Calculated properties

| compound | case | functional | remark | apparent activation energy relative to the gas-phase reactant [eV] |
|---|---|---|---|---|
| chd* → cyclo[CH2CHCHCHCHCH]* + H* on Ru(0001) with 7.9 CO nm⁻² preadsorbed | 1.02 nm² cell, chd: 1,3-cyclohexadiene | rev-vdW-DF2 | this method missed its lab check on clean surfaces' barriers; any barrier to entering the layer is left out | -1.80 |